First-principles data

Crystal; Space group; System; Functional; Result
Ca4PdIn intermetallic; C2/c; -; r²SCAN; min. internuclear distance 2.991 Å
ScAg3As2O7N; Cm; far pair; optPBE-vdW; calculated energy gap between occupied and unoccupied states 0.000 eV
orthorhombic FeSi2; -; Ta dopant on a Fe site (site 2 of 2), sublattice concentration 1/16; PBEsol; "net μ_spin per cell 0.996 μB; max. atomic spin moment m_s 0.305 μB"
lutetium tantalum oxide LuTaO4; C2/m; (001) surface, film thickness 13.4 Å; r2SCAN+rVV10; ionization potential 7.72 eV